Ga$_{2}$TeS [P3m1], P3m1-ordered, unlike-pair fraction 17% | DFT-LDA | relative energy vs. the P-3m1 ordering with 0% heteroatomic pairs 0.537 meV atom⁻¹